Computed values

r2SCAN+U predicts that Mg2MoO4 (P4_122) has a largest atomic moment of 1.08 μB, a magnetisation of 0.00 T and a lead of parallel spins over the best other order of -44 meV per magnetic atom.